Compound & Space group & System & Method & Lowest ω_opt(Γ) (< 0 if imaginary) [1/cm] \\
\hline
Hg₂Zn₄S₃Se₃ & P3m1, #156 & uniaxial [0001] strain of -2% & hybrid DFT (HSE06) & 22.32 \\